r2SCAN meta-GGA gives an In atom (bonded to 5 O; 3.53 Å from the defect) at an O vacancy (charge 0; the missing O was bonded to 2 In and 2 Zn; nearest metals In at 1.4 Å, Zn at 2.0 Å, Zn at 2.0 Å, Zn at 3.3 Å and Ga at 3.3 Å) in amorphous InGaZnO4 generated with a cooling rate of 270 K/ps (remark: such values missed their lab check, which had only other elements; a learned potential made the glass; the structure isn't a minimum in HSE06; includes a lasting rearrangement of the glass) a quadrupole coupling constant C_Q of ¹¹⁵In of -176 MHz and an asymmetry ηQ of the quadrupole coupling tensor of 0.84.